Calculations on TiVFeCo (F$\bar{4}$3m, no. 216) with rVV10 yield an electronic density of states near the Fermi level (within about 0.2 eV) of 0.951 states/eV per atom, an average v$_{F}$ of 2.314 10⁵ m/s, a spin polarization around the Fermi energy of 62.80 % and a max. atomic spin moment m$_{s}$ of 1.077 Bohr magnetons.

With WC, we obtain for V4GaC2As (P-6m2) an electronic density of states near the Fermi level (within about 0.2 eV) of 0.556 states/eV per atom.

With DFT-r2SCAN, we obtain for Ti4AlGaC2 (P-6m2) an electronic density of states near the Fermi level (within about 0.2 eV) of 0.323 states/eV per atom.

Calculations on Mo$_{3}$CAs (Cmcm, no. 63) with DFT (LDA) yield an electronic density of states near the Fermi level (within about 0.2 eV) of 0.747 states/eV per atom.

Calculations on Au$_{5}$SnSb (P4/mmm, no. 123) with SCAN yield an electronic density of states near the Fermi level (within about 0.2 eV) of 0.408 states/eV per atom.

With LAK, we obtain for CuInSn (P4mm, no. 99) (at 4 GPa) an electronic density of states near the Fermi level (within about 0.2 eV) of 0.355 states/eV per atom.

Calculations on Pb$_{2}$In$_{2}$S$_{3}$Po$_{2}$ (P$\bar{3}$m1, no. 164) with BEEF-vdW yield an electronic density of states near the Fermi level (within about 0.2 eV) of 0.104 states/eV per atom.

With DFT-HSE06, we obtain for CuHf$_{2}$Sb$_{3}$ (P$\bar{4}$m2, no. 115) (remark: doubtful: the k-mesh, or the interpolation on it, may be too coarse) an electronic density of states near the Fermi level (within about 0.2 eV) of 0.342 states/eV per atom.

With DFT-PBEsol, we obtain for WHf2Si2C5 (R3m) an electronic density of states near the Fermi level (within about 0.2 eV) of 0.260 states/eV per atom.

With HSE03, we obtain for UNi$_{5}$Si$_{3}$ (P4/mmm, no. 123) an electronic density of states near the Fermi level (within about 0.2 eV) of 0.406 states/eV per atom, a spin polarization around the Fermi energy of -0.28 % and a max. atomic spin moment m$_{s}$ of 1.992 Bohr magnetons.

With DFT (LDA), we obtain for Li2CdSn (Fm-3m) an electronic density of states near the Fermi level (within about 0.2 eV) of 0.307 states/eV per atom, an average v$_{F}$ of 9.906 10⁵ m/s, a shear modulus (VRH average) of 26.29 GPa, an E$_{VRH}$ of 67.01 GPa, a C$_{11}$ of 61.66 GPa and a C$_{12}$ of 43.46 GPa.

With AM05, we obtain for SiPb (I$\bar{4}$m2, no. 119) an electronic density of states near the Fermi level (within about 0.2 eV) of 0.467 states/eV per atom and an average v$_{F}$ of 12.19 10⁵ m/s.

With AM05, we obtain for Ti$_{4}$MoGeSi$_{2}$ (Imm2, no. 44) an electronic density of states near the Fermi level (within about 0.2 eV) of 0.655 states/eV per atom.

With DFT-r2SCAN, we obtain for Ti$_{6}$MoSb$_{2}$ (P$\bar{6}$2m, no. 189) an electronic density of states near the Fermi level (within about 0.2 eV) of 0.881 states/eV per atom.

With DFT-HSE06, we obtain for Ba$_{2}$Cu$_{4}$Sn$_{3}$Bi (P$\bar{4}$m2, no. 115) (remark: doubtful) an electronic density of states near the Fermi level (within about 0.2 eV) of 0.449 states/eV per atom.

Calculations on CaMgRh2Si2 (P-3m1) with DFT-PBEsol yield an electronic density of states near the Fermi level (within about 0.2 eV) of 0.570 states/eV per atom.

With WC, we obtain for PrMo2Si2C (P4/mmm) (-1.5% biaxial strain in the (001) plane) an electronic density of states near the Fermi level (within about 0.2 eV) of 0.535 states/eV per atom.

Calculations on B2 TiPd (Pm-3m) (at 5 GPa) with DFT-PBEsol yield an electronic density of states near the Fermi level (within about 0.2 eV) of 1.500 states/eV per atom and an average v$_{F}$ of 3.689 10⁵ m/s.

Calculations on MgZnPt$_{6}$ (Fm$\bar{3}$m, no. 225) with BEEF-vdW yield an electronic density of states near the Fermi level (within about 0.2 eV) of 0.980 states/eV per atom.

Calculations on Ag6Pd (R-3) with r2SCAN+rVV10 yield an electronic density of states near the Fermi level (within about 0.2 eV) of 0.268 states/eV per atom.

With SCAN, we obtain for NiAuIn$_{4}$ (P4/mmm, no. 123) an electronic density of states near the Fermi level (within about 0.2 eV) of 0.353 states/eV per atom.

With DFT-PBEsol, we obtain for TaRhNiZn (I$\bar{4}$m2, no. 119) (in the unit cell of TaRhPtZn) (remark: doubtful: the average over energy may be far from the value at the Fermi level itself, and can even change the other way) an electronic density of states near the Fermi level (within about 0.2 eV) of 0.658 states/eV per atom and an average v$_{F}$ of 1.583 10⁵ m/s.

Calculations on Au$_{2}$TaSe (R$\bar{3}$m, no. 166) with DFT-HSE06 yield an electronic density of states near the Fermi level (within about 0.2 eV) of 0.384 states/eV per atom and an average v$_{F}$ of 4.962 10⁵ m/s.

Calculations on Ta$_{2}$Mo$_{5}$ (R$\bar{3}$m, no. 166) ((10$\bar{1}$0) in-plane biaxial strain of +1%) with DFT-PBEsol yield an electronic density of states near the Fermi level (within about 0.2 eV) of 0.470 states/eV per atom, a strain energy of 3.822 meV per atom and an average in-plane normal stress (+ tensile, − compressive) of 4.024 GPa.

With DFT-r2SCAN, we obtain for WMnFeGa (F$\bar{4}$3m, no. 216) an electronic density of states near the Fermi level (within about 0.2 eV) of 0.088 states/eV per atom, a shear modulus (VRH average) of 147.2 GPa, an E$_{VRH}$ of 373.7 GPa, a C$_{11}$ of 441.4 GPa, a C$_{12}$ of 183.9 GPa and a C$_{44}$ of 161.0 GPa.

Calculations on ZrCu$_{3}$S$_{4}$ (P$\bar{4}$3m, no. 215) with DFT-PBEsol yield an electronic density of states near the Fermi level (within about 0.2 eV) of 0.963 states/eV per atom.

Calculations on CaF2-type iron disilicide with DFT (LDA) yield an electronic density of states near the Fermi level (within about 0.2 eV) of 0.862 states/eV per atom and an average v$_{F}$ of 4.125 10⁵ m/s.

Calculations on YFeIn (C2/m, no. 12) with DFT-HSE06 (remark: doubtful: it relaxed to a cell whose proportions differ from the given one's by over 8%) yield an electronic density of states near the Fermi level (within about 0.2 eV) of 0.418 states/eV per atom, a spin polarization around the Fermi energy of 2.89 % and a max. atomic spin moment m$_{s}$ of 2.935 Bohr magnetons.

With DFT-r2SCAN, we obtain for Sc$_{5}$In$_{4}$Ge (P4/mmm, no. 123) ((110) in-plane biaxial strain of +1.5%) an electronic density of states near the Fermi level (within about 0.2 eV) of 0.980 states/eV per atom, a strain energy of 3.872 meV per atom and an average in-plane normal stress (+ tensile, − compressive) of 1.831 GPa.

Calculations on Ni$_{2}$Sn$_{3}$ (P$\bar{3}$m1, no. 164) with DFT-PBEsol yield an electronic density of states near the Fermi level (within about 0.2 eV) of 0.522 states/eV per atom.

Calculations on PbPt2S3Se3 (Cm) with DFT (LDA) yield an electronic density of states near the Fermi level (within about 0.2 eV) of 0.112 states/eV per atom.

With DFT (LDA), we obtain for WV$_{2}$Se$_{4}$Te$_{2}$ (P3m1, no. 156) (in the ferromagnetic phase) an electronic density of states near the Fermi level (within about 0.2 eV) of 0.532 states/eV per atom, a spin polarization around the Fermi energy of -27.49 % and a max. atomic spin moment m$_{s}$ of 0.725 Bohr magnetons.